Computed values

Formula	System	Theory	Remark	Surface stress along the cell's 7.86 Å edge (positive if tensile) [N/m]	Surface stress perpendicular to the cell's 7.86 Å edge (positive if tensile) [N/m]	Magnitude of the shear surface stress along the cell's 7.86 Å edge [N/m]
a free-standing (01-11) film of 6 cation layers cut from hexagonal (P-3m1) La2O3	indexed on a 3.9 × 3.9 × 6.1 Å cell, 2×1 cell, with 3 H2O taken up on each face per 55 Å² cell	r2SCAN+rVV10	not checked against measurements	1.08	0.82	0.17